Simulation summary

Calculations on a neutral nickel vacancy in half-Heusler ThNiSn (Ni-rich limit) with r²SCANh yield a defect formation energy of 1.2 eV.

Calculations on a neutral oxygen vacancy in RbNb4O6 (P4/mmm) (O-rich limit) with r2SCAN meta-GGA yield a defect formation energy of 5.0 eV.

Calculations on a neutral oxygen vacancy in Li2CoSn3O8 (R-3m) (O-rich limit) with r2SCAN meta-GGA yield a defect formation energy of 4.2 eV.

With r²SCAN+rVV10, we obtain for a neutral copper vacancy in AgCuZnSnTe4 (I-4) (Cu-rich limit) a defect formation energy of 0.2 eV.

Calculations on a neutral silicon vacancy in zinc silicate-III (Pnma) (Si-rich limit) with r2SCAN meta-GGA yield a defect formation energy of 13.6 eV.

With r2SCAN meta-GGA, we obtain for a neutral Te vacancy in BaCuSiTe3 (Pc) (Te-rich) a defect formation energy of 1.7 eV.

With r2SCAN meta-GGA, we obtain for a neutral oxygen vacancy in SrGe4O9 (P321) (O-rich limit) a defect formation energy of 3.2 eV.

Calculations on a neutral selenium vacancy in chalcopyrite silver aluminium selenide (I-42d) (Se-rich limit) with r²SCAN+rVV10 yield a defect formation energy of 2.9 eV.

Calculations on a neutral palladium vacancy in Pd2In (Pnma) (Pd-rich limit) with r2SCAN meta-GGA yield a defect formation energy of 1.0 eV.

Calculations on a neutral cadmium vacancy in HgCd2O3 (R-3m) (Cd-rich limit) with r2SCAN meta-GGA yield a defect formation energy of 5.3 eV.

Calculations on a neutral nitrogen vacancy in ScZrN2 (R-3m) (N-rich limit) with r2SCAN meta-GGA yield a defect formation energy of 4.2 eV.

With r2SCAN meta-GGA, we obtain for a neutral sulfur vacancy in Cd5TeS4 (I-4m2) (S-rich limit) a defect formation energy of 3.0 eV.

Calculations on a neutral Zn vacancy in LaZn3As3 (Pnma) (Zn-rich) with r²SCAN+rVV10 yield a defect formation energy of 1.1 eV.

With r2SCAN meta-GGA, we obtain for a neutral strontium vacancy in SrRhPb (C2/m) (Sr-rich limit) a defect formation energy of 3.1 eV.

Calculations on a neutral O vacancy in GaAlO3 (R32) (O-rich) with HSE06 hybrid DFT yield a defect formation energy of 5.2 eV.

Calculations on a neutral tantalum vacancy in Ta3Nb2Ge4 (P2_1/c) (Ta-rich limit) with r2SCAN meta-GGA yield a defect formation energy of 0.5 eV.